{"formula": "HfO2", "sg": "P42/nmc", "case": "Ni on Hf's site", "xc": "HSE06", "remark": "further charges may be stable", "(1-/2-) level relative to the valence band maximum [eV]": 1.64, "(1-/2-) level's depth below the conduction band minimum [eV]": 4.72, "(2-/3-) level relative to the valence band maximum [eV]": 4.72, "(2-/3-) level's depth below the conduction band minimum [eV]": 1.64, "(3-/4-) level relative to the valence band maximum [eV]": 5.46, "(3-/4-) level's depth below the conduction band minimum [eV]": 0.91}
{"formula": "Cu6TaNbSe8 (copper tantalum niobium selenide)", "sg": "F-43m", "case": "Cu-site Pr", "xc": "r²SCAN with HSE06 band edges", "remark": "further charges may be stable; 4f levels left out", "(2+/1+) level relative to the valence band maximum [eV]": 0.74, "(2+/1+) level's depth below the conduction band minimum [eV]": 1.56, "(1+/0) level relative to the valence band maximum [eV]": 1.65, "(1+/0) level's depth below the conduction band minimum [eV]": 0.65}